Computed values

formula & symmetry & system & method & remark & substitution energy [eV] \\
\hline
InBr & Cmcm & S incorporated on the Br sublattice, sublattice concentration 1/12 & PET-OMat-S (machine-learned potential) & doubtful: it includes the strain energy of another functional's geometry & 1.26 \\
vacancy-ordered double perovskite Rb2SnBr6 & Fm-3m & Pb incorporated on the Sn sublattice, sublattice concentration 1/4 & PET-OMat-S+D3(BJ) (machine-learned potential) & - & 1.36 \\
HfVO4 & Pmn21 & Bi substituting for V, 1 in 4 & r2SCAN+rVV10 & doubtful: it includes the strain energy of another functional's geometry & 4.23 \\
YN & P63/mmc & Si incorporated on the N sublattice, sublattice concentration 1/24 & GGA-PBEsol & - & 5.73 \\
HfTiS4 & P-3m1 & Sn substituting for Ti, 1 in 4 & PET-OMat-S+D3(BJ) (machine-learned potential) & - & 2.91 \\
ScGaN2 & R-3m & C substituting for N, 1 in 14 & SevenNet-l3i5 (machine-learned potential) & - & 2.32 \\
Ga3Al2As5 & R3m & Se incorporated on the As sublattice (site 1 of 5), sublattice concentration 1/20 & revPBE+D3(BJ) & doubtful: it includes the strain energy of another functional's geometry & 0.37 \\
Cd3S2Se & P-3m1 & N incorporated on the S sublattice, sublattice concentration 1/8 & GGA-PBEsol & - & 3.58 \\
HfNbC2 & P3m1 & N incorporated on the C sublattice, sublattice concentration 1/18 & GGA-PBE & - & -1.56 \\
hexagonal CdH2O2 & - & Ca incorporated on the Cd sublattice, sublattice concentration 1/9 & r2SCAN+rVV10 & - & -4.36 \\
Zr2N2S & C2/m & Cl substituting for S, under +2.4% of biaxial strain in the (11-20) plane, 1 in 7 & revPBE & doubtful: it includes the strain energy of another functional's geometry & 0.33 \\
chalcopyrite MgSiAs2 & - & S incorporated on the As sublattice, sublattice concentration 1/16 & PET-OMAD-S+D3(BJ) (machine-learned potential) & - & -0.99 \\